Calculated properties

optB88-vdW predicts that IrPd2Zn5 in I4/mmm has a D(E) averaged from about 0.4 eV below to about 0.4 eV above EF of 0.291 states/eV per atom.